Simulation summary

Within r2SCAN, PuUN2 [#166] is found to have an average Bader charge of U of 1.96 e, an average Bader charge of Pu of 1.48 e and an average Bader charge of N of -1.72 e.
AgCaSrBa [#99] was studied in r2SCAN, where its average Bader charge of Ba equals 0.82 e, its average Bader charge of Sr equals 0.33 e, its average Bader charge of Ca equals 0.55 e and its average Bader charge of Ag equals -1.69 e.
IrTa2Te6 [#12] was studied in r2SCAN+rVV10, where its average Bader charge of Ir equals -0.37 e, its average Bader charge of Ta equals 1.16 e and its average Bader charge of Te equals -0.32 e.
Sc2RhIn [P4/mmm] was studied in r2SCAN, where its average Bader charge of Sc equals 1.48 e, its average Bader charge of Rh equals -1.85 e and its average Bader charge of In equals -1.12 e.
Cr2Na3H9 [#164] was studied in r2SCAN, where its average Bader charge of Na equals 0.87 e, its average Bader charge of Cr equals 1.20 e and its average Bader charge of H equals -0.55 e.
Within r2SCAN+rVV10, ScLa3S6 [#148] is found to have an average Bader charge of La of 1.95 e, an average Bader charge of Sc of 1.90 e and an average Bader charge of S of -1.29 e.
Within r2SCAN, MgCuAcSe3 [#11] is found to have an average Bader charge of Cu of 0.28 e, an average Bader charge of Mg of 1.69 e, an average Bader charge of Ac of 1.99 e and an average Bader charge of Se of -1.32 e.
Within r2SCAN+rVV10, Ca2AgSbSe4 [P2/m] is found to have an average Bader charge of Ag of 0.41 e, an average Bader charge of Ca of 1.48 e, an average Bader charge of Sb of 1.12 e and an average Bader charge of Se of -1.12 e.
Within r2SCAN, NpLa2TlO8 [#10] is found to have an average Bader charge of Tl of 1.57 e, an average Bader charge of La of 2.21 e, an average Bader charge of Np of 2.90 e and an average Bader charge of O of -1.11 e.
Sn4ZnV [#124] was studied in r2SCAN, where its average Bader charge of V equals 0.56 e, its average Bader charge of Zn equals 0.05 e and its average Bader charge of Sn equals -0.15 e.
Within r2SCAN, InHf3P [#63] is found to have an average Bader charge of Hf of 1.19 e, an average Bader charge of In of -1.44 e and an average Bader charge of P of -2.13 e.
Within r2SCAN, AuPd9V2 [#123] is found to have an average Bader charge of V of 1.30 e, an average Bader charge of Pd of -0.27 e and an average Bader charge of Au of -0.22 e.